Computed values

* CaNi2AgZn2 (P-3m1): HSE03 calculated band gap 0.00 eV
* trigonal ordered In0.75Al0.25As0.25Sb0.75 (P3m1), constrained to the Ga3AlAsSb3 lattice: mBEEF calculated band gap 0.00 eV
* orthorhombic PbZnS2 (Pmn21), under 1 GPa: LC-ωPBE calculated band gap 5.66 eV
* Sr3Se2Te (P-3m1): HSE06 calculated band gap 2.57 eV
* monoclinic Ag2Au2SnPbO4 (C2): PBEsol+D3(BJ)+U calculated band gap 0.17 eV
* monoclinic Cu2MgSiS4 (Pc): HSE12s calculated band gap 3.48 eV; vs measured: Cu2MgSiS4 (orthorhombic, Pmn21): band gap 3.2 eV
* monoclinic BaCuYSe3 (P21/m): HSEsol calculated band gap 1.37 eV
* tetragonal Ta2Mo3IrAl2 (P4mm): r²SCAN calculated band gap 0.00 eV
* hexagonal ZrZnCu (P-6m2): r²SCAN calculated band gap 0.00 eV
* ε-titanium monoxide, biaxially strained by +1.5% in the (0001) plane: HSE12 calculated band gap 0.00 eV
* tetragonal Ba4Bi2O (I4mm), constrained to the Sr4Bi2O lattice: mBEEF calculated band gap 0.56 eV
* orthorhombic gallium(II) sulfide (GaS) (Pnnm): rMGGAC (remark: doubtful: the run may have ended in a false, metastable or unconverged electronic or spin state) calculated band gap 2.70 eV; vs measured: GaS (P63/mmc): band gap 2.53 eV
* SnSi7 (Cm), +1.6% biaxial strain in the (001) plane: optB86b-vdW calculated band gap 0.28 eV
* triclinic PdS2Cl6 (P-1), under 2 GPa: HSE12 calculated band gap 3.36 eV
* trigonal Ga2AlN2As (P3m1), constrained to the Ga2AlN2P lattice: OFR2 calculated band gap 0.00 eV
* Sc3In3GaN7 (R3m), +1% biaxial strain in the (0001) plane, other dimensions held: HSE06 calculated band gap 1.73 eV
* tetragonal strontium selenate (SrSeO4) (I41/amd): evGW@r2SCAN calculated band gap 8.10 eV
* tetragonal ordered SrS0.25Se0.75 (P4/mmm): HSE06 calculated band gap 3.13 eV
* tetragonal BePb3S4 (I-42m): vdW-DF3-opt1 calculated band gap 0.27 eV
* 1T-HfSe2 (P-3m1), +3.6% shear strain between [1-100] and [11-20]: HSEsol calculated band gap 0.90 eV; vs measured: HfSe2 (P-3m1): band gap 1.13 eV (n-type)
* orthorhombic Cs2CdBr (Cmcm): optB88-vdW calculated band gap 0.00 eV
* cubic TaNi3 (Pm-3n): HISS calculated band gap 0.00 eV
* SnSi3 (P3m1), at 1 GPa: TASK calculated band gap 0.49 eV
* trigonal TlCdAsCl6 (P312), constrained to the TlCdSbCl6 lattice: MGGAC calculated band gap 3.58 eV
* tetragonal Cu2SiO4 (I-42d), biaxially strained by -0.8% in the (001) plane: WC calculated band gap 0.00 eV
* Ca3HfZr2N6 (C2/m): HSE06 calculated band gap 1.41 eV
* tetragonal BeAu2SiTe4 (I-4): WC (remark: doubtful: the gap is so narrow that the bands may be crossed or inverted) calculated band gap 0.12 eV
* trigonal Sn2GeSi9 (P3m1), +1.2% strain applied along the [0001] axis: r²SCAN calculated band gap 0.00 eV
* rhombohedral Sn2SiSe6 (R-3): CAM-B3LYP calculated band gap 3.42 eV
* rhombohedral magnesium cyanamide (MgCN2) (R-3m): LDA calculated band gap 3.54 eV
* monoclinic LuWN3 (P21/m): GGA-PBEsol calculated band gap 1.13 eV
* monoclinic MgZnCdSe2Te (Cm): r2SCAN+rVV10 calculated band gap 1.08 eV